crystal  space group  system  method  remark  result
chromium lithium silicide Cr$_9$Li$_2$Si$_{16}$  No. 5  middle dopant–dopant configuration  r²SCAN+rVV10  -  calculated ε(lowest unoccupied) − ε(highest occupied) 0.000 eV
Sc-Cu-In compound Sc$_2$Cu$_2$In  No. 127  (100) surface plane, 14.3 Å thick film  BEEF-vdW  -  density of electronic states g(E) within roughly 0.2 eV on either side of the Fermi level 0.913 states/eV per atom
ordered Ga$_{0.6}$Al$_{0.4}$Sb  No. 5  -  DFT-PBEsol  -  unit cell dimension a 13.71 Å; b-axis lattice constant 6.130 Å; c 9.692 Å; theoretical density 5.029 g/cm³; average nearest-neighbour interatomic distance 2.650 Å; angle between the a and c axes of the conventional cell 135.0 deg
Sc$_4$As$_3$Te  No. 194  $\mathrm{Ni_{As}}$ (site 1 of 2), sublattice concentration 1/18  hybrid DFT (HSE06)  -  density of electronic states g(E) within roughly 0.4 eV on either side of the Fermi level 0.300 states/eV per atom
LiTiSi$_2$O$_6$ pyroxene  -  (001) surface plane, 9.9 Å thick film  DFT (r2SCAN)  -  VBM depth below vacuum 5.8 eV
cadmium mercury zinc selenide CdHgZn$_3$Se$_5$  No. 44  -  DFT (LDA)  -  directionally averaged hole effective mass (harmonic mean) 0.089 m_e
Ru-Rh compound Ru$_5$Rh  No. 187  (11$\bar{2}$0) surface plane, 8.1 Å thick film  PET-MAD-S 1.6 (machine-learned potential)  -  specific surface energy 3.4 J/m²
In$_4$GaPSb$_4$  No. 8  -  DFT (r2SCAN)  -  shortest nearest-neighbor distance 2.569 Å
platinum gold antimonide Pt$_{12}$AuSb$_3$  No. 123  -  DFT-PBEsol  -  density of electronic states g(E) within roughly 0.4 eV on either side of the Fermi level 0.575 states/eV per atom
magnesium arsenide MgAs$_2$  -  film with its surfaces parallel to the (001) planes, ~8 Å thick, outermost As replaced by Sb  hybrid DFT (HSE06)  -  E$_{vac}$ − E$_{CBM}$ 3.3 eV
Sr$_3$AlO$_4$H  No. 140  $\mathrm{V_{Sr}}^{×}$ (10-fold site), supercell size: 36 atoms, reference: pure elements  vdW-DF-C09  doubtful: it includes the strain energy of another functional's geometry  defect formation enthalpy ΔH$_f$ 8.8 eV
CdHgTe2  -  sheet  HSEsol  -  VBM depth below vacuum 6.0 eV
Hf-Zn compound Hf$_6$Zn$_7$  No. 166  (10$\bar{1}$1) surface plane, 13.3 Å thick film  r²SCAN+rVV10  -  density of electronic states g(E) within roughly 0.2 eV on either side of the Fermi level 0.921 states/eV per atom
Mg-Sc-Pt-Cu compound MgScPtCu  No. 216  $\mathrm{V_{Pt}}^{×}$, supercell size: 32 atoms, reference: pure elements  DFT (r2SCAN)  -  defect formation enthalpy ΔH$_f$ 2.9 eV
hafnium niobium boride HfNb$_2$B$_4$  No. 71  $\mathrm{C_{B}}$ (9-fold site), sublattice concentration 1/20  DFT (r2SCAN)  -  substitution energy 1.7 eV
K2C4N4IBr  C2/m  -  hybrid DFT (HSE06)  -  calculated E$_g$ 6.1 eV
TaZn3  P63/mmc  (0001) surface, 20.0 Å film  hybrid DFT (HSE06)  -  electron work function 4.2 eV
GaAl6N3P4  R3m  neutral N vacancy (next to 3 Al and 1 Ga), 42-atom cell, from the pure elements  SCAN  doubtful: it includes the strain energy of another functional's geometry  defect formation enthalpy ΔH$_f$ 3.4 eV
Zr8NO3  C2/m  neutral O vacancy (site 1 of 2), 36-atom cell  DFT (r2SCAN)  -  average nearest-neighbor outward relaxation at the defect site 0.033 Å; maximum atomic displacement in the host lattice 0.044 Å
Pt-Cu-Al compound PtCu$_3$Al  No. 160  $\mathrm{V_{Cu}}^{×}$ (next to 3 Al and 9 Cu), calculated in a cell of 35 atoms  DFT (r2SCAN)  -  average nearest-neighbor outward relaxation at the defect site -0.009 Å; maximum atomic displacement in the host lattice 0.038 Å
Ni3P  Cmcm  (001) surface, 9.9 Å film  hybrid DFT (HSE06)  -  density of electronic states g(E) within roughly 0.2 eV on either side of the Fermi level 0.379 states/eV per atom
hafnium nickel germanide HfNi$_3$Ge$_2$  No. 194  (10$\bar{1}$0) surface plane, 3.5 Å thick film  DFT (r2SCAN)  -  average nearest-neighbour interatomic distance 2.401 Å; slab thickness d between the centres of the outermost atoms 2.321 Å; shortest nearest-neighbor distance 2.328 Å
Cs$_3$KNa$_4$Se$_2$Te$_2$  No. 107  -  DFT-PBEsol  -  mean atomic volume 35 Å3/atom
TiCoNi2Si2  P21/m  (001) surface, 13.9 Å film  DFT (LDA)  doubtful: it includes the strain energy of another functional's geometry  specific surface energy 3.0 J/m²